First-principles data

When the Au_Si–C_i center in diamond cubic silicon [Fd-3m] (charge 0, spin 3/2, about Cs symmetry, nucleus: Si with 1 C at 1.83 Å, 3 Si at 2.32 to 2.50 Å and 1 Au at 2.48 Å, 1.83 Å from the atom with the most spin) is calculated with DD-PBE0 on HSE06 geometries (remark: a state with opposed spins is lower; the ground state is unsure; the isotropic part lacks core polarization), the isotropic ²⁹Si hyperfine coupling a is 10.6 MHz and the axial ²⁹Si hyperfine coupling b (A∥ = a + 2b) is -5.25 MHz.